At the PBEsol ΔSCF on r2SCAN geometries level, the fluorine-vacancy pair (F_O–V_O) in α-aluminum oxide [R-3c, rhombohedral] (charge -1, atom: O with 3 Al at 1.79 to 1.85 Å, 2.6 Å from the defect) (remark: such values missed their lab check) shows a ΔEB(O 1s) relative to the perfect crystal of -1.11 eV.
At the LAK ΔSCF on r2SCAN geometries level, an O atom (of a hydroxyl; neighbours Zn at 2.04 Å (which has 5 O), Ga at 2.17 Å (6 O), In at 2.32 Å (6 O); H at 0.986 Å; 0.99 Å from the defect) at interstitial H (charge +1; as a hydroxyl; nearest metals Zn at 2.2 Å, In at 2.6 Å, Ga at 2.7 Å, In at 2.8 Å and Ga at 2.9 Å) in glassy InGaZnO4 (remark: a learned potential made the glass; without the cell's charged background, about 0.2 eV higher per unit of positive charge) shows a core-electron binding energy shift ΔCEBE of O 1s from the O mean in the defect-free film of 1.35 eV.
According to PBEsol ΔSCF on r2SCAN geometries, P on In's site in bixbyite In2O3 [Ia-3] (charge +2, on the In site with 6 O at 2.13 to 2.23 Å, atom: O with 1 P at 1.59 Å and 3 In at 2.37 to 2.44 Å, 1.6 Å from the defect) (remark: such values missed their lab check) has a ΔEB(O 1s) relative to the perfect crystal of 2.10 eV.
At the RPBE ΔSCF on r2SCAN+rVV10 geometries level, an O atom (bonded to N) of intact adsorbed N2O on adsorbate-free Rh (111) facet (adsorbed at a surface density of 1.01 × 10¹⁴ per cm²) (remark: not checked against measurements; at best metastable, as a reacted form is lower) shows an O 1s binding energy shift relative to O bonded to N in gas-phase N2O (work function of the adsorbate-free surface added) of -6.03 eV.